Calculated properties

According to r²SCAN+D3(BJ), C12H16CdN2S8 (space group C2/m) (+1.6% biaxial strain in the (010) plane) has a longest distance from N to its first shell of neighbours of 1.341 Å and a strain normal to the (010) plane of -1.874 %.
At the r²SCAN+D3(BJ) level, CH8N4O4Te (space group P-1) (+2% biaxial strain in the (100) plane) shows a longest distance from N to its first shell of neighbours of 1.068 Å and a strain normal to the (100) plane of -1.478 %.